DFT results

[DFT (PBEsol)] LaLuAl2O6 (space group P-3m1), at 5 GPa (remark: doubtful): theoretical band gap = 3.6 eV
[GW (G0W0 from PBE)] ZnCdS₂ (space group P3m1, no. 156): theoretical band gap = 2.3 eV
[revPBE] Sc3GaN4 (space group C2/m), at 6 GPa: theoretical band gap = 0.6 eV
[DFT (r2SCAN)] PdTeSe (space group P3m1, no. 156), (112̄0) biaxial strain, ε = -1%: theoretical band gap = 0.0 eV
[rev-vdW-DF2] TaFeS₄ (space group P6̄m2, no. 187), under 0.5 GPa: theoretical band gap = 0.0 eV
[rVV10] PbPdHfO4 (space group I4mm) (remark: doubtful: the gap is so narrow that the bands may be crossed or inverted): theoretical band gap = 0.1 eV
[PBE+D2] Al₃PAsSb (space group P3m1, no. 156), under 2 GPa: theoretical band gap = 0.5 eV
[DFT (PBE)] MnFeNi6 (space group Fm-3m), -2.25% biaxial strain in the (001) plane, other dimensions held: theoretical band gap = 0.0 eV